Calculated properties

1. Mg3Hg2ZnTe6 [P3m1], neutral Zn-on-Mg antisite (site 1 of 3), 36-atom cell: r²SCAN calculated widest band gap in the vicinity of the Fermi level 0.571 eV, calculated E_gap (HOMO-LUMO) 0.571 eV